Calculated properties

SCAN predicts that CsCl-type PdAl has a unit-cell parameter a of 3.031 angstrom. Experimentally, it has a = 3.036 Å (CsCl type, high-temperature form).